Computed values

| Crystal | System | Functional | Remark | Result |
|---|---|---|---|---|
| NH2 on RhAl(110) with mixed Al/Rh termination | slab cell with a surface area of 1.01 nm² | RPBE//rev-vdW-DF2 | not checked against measurements; the surface itself rearranges | average formation energy per adsorbate at a coverage of 11.9 nm⁻², relative to gas-phase NH3 and H2 0.58 eV; average formation energy per adsorbate at a coverage of 13.8 nm⁻², relative to gas-phase NH3 and H2 0.68 eV |
| adlayer of Me-amd on Al-terminated RuAl(100) | 1.07 nm² cell, Me-amd: N,N'-dimethylacetamidinate | r²SCAN+rVV10//rev-vdW-DF2 | not checked against measurements | average formation energy per adsorbate at a coverage of 0.9 nm⁻², relative to gas-phase CH4, NH3 and H2 2.67 eV; average formation energy per adsorbate at a coverage of 1.9 nm⁻², relative to gas-phase CH4, NH3 and H2 2.64 eV; average formation energy per adsorbate at a coverage of 2.8 nm⁻², relative to gas-phase CH4, NH3 and H2 2.69 eV; average formation energy per adsorbate at a coverage of 3.7 nm⁻², relative to gas-phase CH4, NH3 and H2 2.93 eV |
| adsorbate layer of NH on Si-terminated C54-type TiSi2(111) | slab cell with a surface area of 1.36 nm² | optB88-vdW//rev-vdW-DF2 | not checked against measurements; the surface itself rearranges; lies above a mixture of thinner and denser layers in rev-vdW-DF2 | average formation energy per adsorbate at a coverage of 8.8 nm⁻², relative to gas-phase NH3 and H2 -0.58 eV |
| layer of adsorbed CHC on silicon-terminated Mo5Si3 (110) | slab cell with a surface area of 1.01 nm² | rev-vdW-DF2 | not checked against measurements | average formation energy per adsorbate at a coverage of 1.0 nm⁻², relative to gas-phase CH4 and H2 2.77 eV; average formation energy per adsorbate at a coverage of 3.0 nm⁻², relative to gas-phase CH4 and H2 2.93 eV; average formation energy per adsorbate at a coverage of 4.0 nm⁻², relative to gas-phase CH4 and H2 3.09 eV |
| an adlayer of CN on Ru(0001) | 1.02 nm² cell | rev-vdW-DF2 | - | average formation energy per adsorbate at a coverage of 1.0 nm⁻², relative to gas-phase CH4, NH3 and H2 1.68 eV; average formation energy per adsorbate at a coverage of 2.0 nm⁻², relative to gas-phase CH4, NH3 and H2 1.70 eV; average formation energy per adsorbate at a coverage of 3.9 nm⁻², relative to gas-phase CH4, NH3 and H2 1.74 eV; average formation energy per adsorbate at a coverage of 4.9 nm⁻², relative to gas-phase CH4, NH3 and H2 1.84 eV; average formation energy per adsorbate at a coverage of 6.9 nm⁻², relative to gas-phase CH4, NH3 and H2 2.02 eV; average formation energy per adsorbate at a coverage of 7.9 nm⁻², relative to gas-phase CH4, NH3 and H2 2.11 eV |
| IrSi(011) (Si termination, axes b < a < c) with a CH3C adlayer | slab cell with a surface area of 1.57 nm² | r²SCAN+rVV10//rev-vdW-DF2 | not checked against measurements; the surface itself rearranges; at best metastable in rev-vdW-DF2 | average formation energy per adsorbate at a coverage of 10.2 nm⁻², relative to gas-phase CH4 and H2 3.02 eV |
| F overlayer of adatoms on Si-terminated Mo3Si(110) | slab cell with a surface area of 1.35 nm² | rev-vdW-DF2 | not checked against measurements | integral formation energy per adsorbate at 0.7 nm⁻², referred to gaseous F2 -3.91 eV; integral formation energy per adsorbate at 3.0 nm⁻², referred to gaseous F2 -3.89 eV; integral formation energy per adsorbate at 5.9 nm⁻², referred to gaseous F2 -3.85 eV |
| layer of adsorbed OH on aluminum-terminated Al3Ta (110) | slab cell with a surface area of 1.4 nm² | r²SCAN+rVV10//rev-vdW-DF2 | not checked against measurements; the surface itself rearranges; at best metastable in rev-vdW-DF2 | average formation energy per adsorbate at a coverage of 20.1 nm⁻², relative to gas-phase H2O and H2 -1.25 eV |
| an adlayer of atomic P on Ni-terminated δ-Ni2Si(100) (axes b < a < c) | 1.05 nm² cell | r²SCAN+rVV10//rev-vdW-DF2 | not checked against measurements; at best metastable in rev-vdW-DF2 | average formation energy per adsorbate at a coverage of 17.2 nm⁻², relative to gas-phase PH3 and H2 -0.42 eV |
| atomic F overlayer on the Al-terminated γ-TiAl(110) surface | slab cell with a surface area of 1.37 nm² | RPBE//rev-vdW-DF2 | not checked against measurements; the surface itself rearranges; may be far too high, as forms that rebuild the surface were set aside | integral formation energy per adsorbate at 23.4 nm⁻², referred to gaseous F2 -4.03 eV |
| F adatom overlayer on Rh(211) | slab cell with a surface area of 1.07 nm² | RPBE//rev-vdW-DF2 | the surface itself rearranges; may be far too high, as forms that rebuild the surface were set aside | integral formation energy per adsorbate at 22.5 nm⁻², referred to gaseous F2 -1.61 eV |
| I adatom overlayer on Ir(111) | slab cell with a surface area of 1.03 nm² | rev-vdW-DF2 | - | integral formation energy per adsorbate at 1.0 nm⁻², referred to gaseous I2 -2.01 eV; integral formation energy per adsorbate at 1.9 nm⁻², referred to gaseous I2 -1.96 eV; integral formation energy per adsorbate at 2.9 nm⁻², referred to gaseous I2 -1.92 eV; integral formation energy per adsorbate at 3.9 nm⁻², referred to gaseous I2 -1.89 eV; integral formation energy per adsorbate at 4.8 nm⁻², referred to gaseous I2 -1.80 eV; integral formation energy per adsorbate at 5.8 nm⁻², referred to gaseous I2 -1.71 eV |
| N(CH3)2 on NiAl(110) with mixed Al/Ni termination | slab cell with a surface area of 0.94 nm² | RPBE//rev-vdW-DF2 | not checked against measurements | average formation energy per adsorbate at a coverage of 1.1 nm⁻², relative to gas-phase CH4, NH3 and H2 2.61 eV; average formation energy per adsorbate at a coverage of 2.1 nm⁻², relative to gas-phase CH4, NH3 and H2 2.72 eV; average formation energy per adsorbate at a coverage of 3.2 nm⁻², relative to gas-phase CH4, NH3 and H2 2.77 eV; average formation energy per adsorbate at a coverage of 4.3 nm⁻², relative to gas-phase CH4, NH3 and H2 2.82 eV; average formation energy per adsorbate at a coverage of 5.3 nm⁻², relative to gas-phase CH4, NH3 and H2 3.08 eV |
| SiH on NiSi(111) with mixed Ni/Si termination | slab cell with a surface area of 1.16 nm² | r²SCAN+rVV10//rev-vdW-DF2 | not checked against measurements; lies above a mixture of thinner and denser layers in rev-vdW-DF2 | average formation energy per adsorbate at a coverage of 3.5 nm⁻², relative to gas-phase SiH4 and H2 -0.88 eV; average formation energy per adsorbate at a coverage of 5.2 nm⁻², relative to gas-phase SiH4 and H2 -0.64 eV |
| an adlayer of atomic O on Si-terminated NiSi2(111) | 1.15 nm² cell | optB88-vdW//rev-vdW-DF2 | not checked against measurements; lies above a mixture of thinner and denser layers in rev-vdW-DF2 | integral formation energy per adsorbate at 2.6 nm⁻², referred to gaseous O2 -2.73 eV |
| an adlayer of OH on Co/Si-terminated CoSi2(110) | 1.21 nm² cell | r²SCAN+rVV10//rev-vdW-DF2 | not checked against measurements; the surface itself rearranges; at best metastable in rev-vdW-DF2; may be far too high, as forms that rebuild the surface were set aside | average formation energy per adsorbate at a coverage of 14.8 nm⁻², relative to gas-phase H2O and H2 -0.85 eV |